First-principles data

According to DFT (r2SCAN), hexagonal lithium strontium silver phosphide LiSr2AgP2 (P-6m2, No. 187) (using the LiBa2AgP2 cell parameters) has a Voigt–Reuss–Hill shear modulus of 25.94 GPa, a Young's modulus (Voigt–Reuss–Hill average) of 60.66 GPa, a C11 of 81.11 GPa, a C12 of 22.01 GPa and a C13 of 4.78 GPa.
According to DFT (PBEsol), tetragonal Rh-Ni-Cu compound RhNi3Cu4 (I4/mmm, No. 139) (under an applied pressure of 20 GPa) has a DOS within ~0.2 eV of EF of 1.412 states/eV per atom, a degree of spin polarisation around EF of -28.01 % and a largest atomic spin magnetic moment of 0.309 μB.